PBEsol run on Ga2Al2As3Sb in Cm, Ge substituting for Sb (site 2 of 2), 1 in 6 finished: substitutional energy = 0.19 eV
r2SCAN run on NbInO3, neutral In vacancy (V_In) in a sheet, 30-atom cell (remark: doubtful: differences from other cells or methods may come from unequal k-meshes, smearings or other settings) finished: largest atomic spin magnetic moment = 0.165 μB
r2SCAN+rVV10 run on AlPtMnTi (110) in F-43m, 8.5 Å film finished: E_surf = 1.95 J/m2
PBEsol run on ε-FeSi-type nickel monosilicide, Be on the Si site (Be_Si), 6.25% Be finished: DOS near E_F (about ±0.4 eV) = 0.319 states/eV per atom
vdW-DF2 run on BaGa2Al4 in Cmmm, (100) surface, 9.0 Å film finished: E_vac − E_F = 3.39 eV
r2SCAN run on MoWS3Se, neutral Se vacancy (V_Se) in a sheet, 36-atom cell finished: calculated largest gap near E_F = 1.173 eV, calculated energy separation between the highest filled and lowest empty states = 1.173 eV
r2SCAN run on AuNi4La2Sb3 in P-4m2 finished: volume = 19.7 A^3/atom
HSE06+D3 run on In2SeS in Pmn21 finished: calculated bandgap = 1.52 eV
PBEsol run on Cu2UAs2 in P-3m1, Sn on the As site (Sn_As), 1 in 18 finished: length of lattice vector a = 4.021 Å, length of lattice vector c = 6.474 Å, avg. dopant–NN distance (4 neighbors) = 2.558 Å, change in average atomic volume = 1.001 %
HSE06 run on Pt2S3Se, Sb on the S site (Sb_S) (site 3 of 3) in a sheet, 1 in 18 (remark: doubtful) finished: E_vac − E_F = 6.33 eV
MS-B86bl run on Si4GeCSn2 in Pm (remark: doubtful: the cell and its end members may not have kept one structure) finished: mixing energy relative to Si2GeSn and Si2CSn in the P2/m structure = 66.48 meV atom⁻¹
LDA run on CuAg3N4C4O4 in P-1 finished: calculated bandgap = 1.83 eV
SevenNet-0 (machine-learned potential) run on AgCu3Ba2O4 in C2/m finished: G_VRH = 21.90 GPa, Young's modulus (Voigt–Reuss–Hill average) = 58.78 GPa, max. Γ phonon freq. (computed cell) = 571.1 cm-1, mixing energy relative to BaAg2O2 and BaCu2O2 in the I41/amd structure = 4.163 meV atom⁻¹, Poisson's ratio from the Hill-averaged bulk and shear moduli = 0.342, polycrystalline longitudinal sound velocity = 3.908 km/s
HSE06 run on Pt4Cu3 in R3, Au substituting for Pt (site 1 of 2), 1 in 16 finished: substitutional energy = 0.36 eV
HSE06 run on LaSc2Zn in P4/mmm, Lu substituting for Sc, 1 in 16 finished: substitutional energy = -0.02 eV
SCAN run on Al2Nb3C in P4132, As on the Al site (As_Al), 1 in 8 finished: calculated energy separation between the highest filled and lowest empty states = 0.000 eV